| crystal | space group | system | method | remark | result |
|---|---|---|---|---|---|
| wurtzite Al0.67Sc0.33N(0001) film sandwiched between two Al(111) electrodes under short-circuit boundary conditions | - | 8 cation planes thick, ordered alloy with zigzag chains of the rarer cation, fcc Al strained to fit the film, abrupt single-domain model, with 1 N removed and 1 O added for each outermost cation at its top interface, at the bottom electrode | PBEsol with a finer k-mesh on r²SCAN+rVV10 geometries | the same calculation in r2SCAN+rVV10 missed its lab check; an electrode reconstructed; carriers spilled into the film in r2SCAN+rVV10, so barriers and fields reflect a pinned band edge, not the interface; includes any change in the interface's bonding | change in the electron barrier on polarization switching (pointing away from the electrode minus toward it) -0.37 eV |
| polar orthorhombic (Pca21) ZrO2 | - | (111) film at -2% biaxial strain | r2SCAN | not checked against measurements | lattice constant a 5.238 Å; lattice constant b 5.037 Å; lattice constant c 5.066 Å |
| single Ga atom on freestanding 1H-WSe2 monolayer with an Se divacancy formed by removing the top and bottom Se atoms of one column | - | where it lands, in a periodic sheet of 79 atoms | r²SCAN+rVV10 | - | highest filled level relative to the vacuum (on the atom's side) -4.71 eV; lowest empty level relative to the vacuum (on the atom's side) -4.30 eV |
| Ge | - | point defect V_Ge, net spin 0 μB at charge 0 and 1 μB at charge -1 | HISS | the spin is unsure; such values missed their lab check | emission width at 0 K (electron capture at charge 0) 0.08 eV; emission width at 0 K (hole capture at charge -1) 0.06 eV |
| amorphous Al2O3 with 7.2 OH per nm² | - | reaction Ru(tmm)(CO)3 → Ru(tmm)(CO)2* + CO (Ru(tmm)(CO)3 = tricarbonyl(trimethylenemethane)ruthenium) at a full inhibitor layer of (dimethylamino)trimethylsilane (bound by SiMe3(NMe2) + H* → SiC3H9* + C2H7N; 2.7 per nm²), less one molecule per cell,, 1.11 nm² cell | r²SCAN+rVV10 | not checked against measurements; one patch of a glass that a learned potential made; the slab has a lower form | transition-state energy (relative to the separated reactants) 0.97 eV; activation barrier (from the adsorbed state) 1.71 eV; shift of the transition-state energy by the inhibitor (inhibited less uninhibited surface, each at its best site) 0.18 eV; reaction energy (from the separated reactants to the adsorbed products) 0.91 eV; reaction energy (from the separated reactants to the separated products) 1.01 eV |
| bare amorphous InGaZnO4 | - | surface In atom (bonded to 4 O, and to O of the adsorbate; 1.2 Å below the adsorbate-free surface's top heavy atom) beside intact adsorbed RuO4, coverage 0.86 per nm² | PBEsol ΔSCF on r²SCAN+rVV10 geometries | its lab check passed, but had no case like this; one small patch, and a learned potential made the glass; its calibration, in a metal, may not carry over | core-level In 3d5/2 binding energy (from the vacuum level of the adsorbate-free surface, calibrated to one measured line) 450.41 eV |
| reaction Ru(C2H5)Cp(CO)2(g) + 2 CH3CH(CH3)OH(g) → Ru(s) + 2 CH3C(CH2)OH(g) + 7/2 C2H4(g) + 2 CO(g) | - | - | rev-vdW-DF2 | this method missed its lab check, putting depositions too far uphill | electronic reaction energy 4.97 eV; reaction free energy with each gas at 1 bar (200 °C) 1.17 eV; reaction free energy with each gas at 1 bar (300 °C) 0.46 eV; reaction free energy with each gas at 1 bar (400 °C) -0.24 eV |
| m-HfO2 | - | point defect C_O, charge +3, spin 1/2, on the O site with 3 Hf at a mean 2.08 Å, about C1 symmetry, nucleus: O with 1 C at 1.38 Å and 2 Hf at 2.20 Å, 1.38 Å from the atom with the most spin | PBEsol on HSE06 geometries | - | isotropic ¹⁷O hyperfine coupling a -4.65 MHz; axial ¹⁷O hyperfine coupling b (A∥ = a + 2b) -18.6 MHz; quadrupole coupling eQVzz/h of ¹⁷O -6.82 MHz; net spin on the atom (in its Voronoi cell) 0.114 electrons |
| amorphous SiO2 with 4.1 OH per nm² | - | Hf(NO3)4 adsorbed on a full inhibitor layer of acetic acid (bound by AcOH + OH* → C2H3O2* + H2O; 3.4 per nm²), 1.45 nm² cell | transition-state theory on r²SCAN+rVV10 | not checked against measurements; one patch of a glass that a learned potential made; the slab has a lower form; with estimated vibrations | Arrhenius activation energy of molecular desorption (250 °C) 1.49 eV; log10 of the prefactor of molecular desorption in s⁻¹ (250 °C) 20.5; log10 of the rate constant of molecular desorption in s⁻¹ (150 °C) 2.8; log10 of the rate constant of molecular desorption in s⁻¹ (250 °C) 6.2; log10 of the rate constant of molecular desorption in s⁻¹ (350 °C) 8.5 |
| W | Im-3m | W-site Cu at the energy barrier top for 1/2[11-1] shear on (112) | RPBE on r²SCAN geometries | not checked against measurements; the reference site may not be converged | segregation energy (on the site nearest the fault plane, negative if bound) -0.939 eV |
| bare Cu(111) versus amorphous SiO2 with 4.1 Si-CH3 per nm² | - | initial uptake of (cyclopentadienyl)tris(dimethylamido)hafnium with no inhibitor, precursor at 10 Pa | transition-state theory on r²SCAN+rVV10 (no better than guessing on published processes) | this method missed its lab check on sticking probabilities; first steps on ideal surfaces, not a film's selectivity; one patch of a glass that a learned potential made; the limits are for a further step that takes 1 s or no time; the slab may have a lower form; this approach missed its lab check on selectivity; uptake on Cu(111) may be too high | lower limit of log10 of the uptake rate on Cu(111) over that on methylated SiO2 (150 °C) 12.7; lower limit of log10 of the uptake rate on Cu(111) over that on methylated SiO2 (250 °C) 11.4; lower limit of log10 of the uptake rate on Cu(111) over that on methylated SiO2 (350 °C) 10.0; upper limit of log10 of the uptake rate on Cu(111) over that on methylated SiO2 (150 °C) 16.8; upper limit of log10 of the uptake rate on Cu(111) over that on methylated SiO2 (250 °C) 17.2; upper limit of log10 of the uptake rate on Cu(111) over that on methylated SiO2 (350 °C) 17.0 |
| aqueous half-reaction [MoO(OH)3(H2O)] + H2O + H⁺ + e⁻ ⇌ [Mo(OH)4(H2O)2] | - | - | ωB97M-V/C-PCM//B3LYP-D4 with no outer waters | the same calculation in ωB97M-V/SMD missed its lab check | standard reduction potential vs SHE -0.39 V |